[DFT (r2SCAN)] AmS2 [P21/m] (remark: not the ground state): E_form = -1.6 eV atom⁻¹
[r²SCAN+rVV10] Sn3NbS2Se6 [P2/m], -1% strain applied along the [001] axis: first-shell S bond distance (max.) = 2.605 angstrom, average Poisson strain = 0.319 %
[DFT (r2SCAN)] Cu2CdSiS4 [Ama2]: E_form = -0.5 eV atom⁻¹
[MACE-MPA-0 (machine-learned potential)] Al10Co2NbTaTi2 [I4/mmm] (remark: doubtful: this method may have relaxed the cell to another structure than the given one): elastic stiffness constant C44 = 65.59 GPa
[DFT (r2SCAN)] BiNaK2 [P63/mmc]: elastic-constant Debye temperature TD = 165.4 K
[r²SCAN+rVV10] Cu3Co2Mo3 [R32] (remark: doubtful: a missing or small moment may come from starting with too little spin, or none): E_form = 0.4 eV atom⁻¹
[DFT (LDA)] MnFe2 [P-3m1]: theoretical E_gap = 0.0 eV
[HSE06@PBE] Ga6PAs5 [Cm], under biaxial strain of -2% in the (010) plane: theoretical lowest direct bandgap = 1.558 eV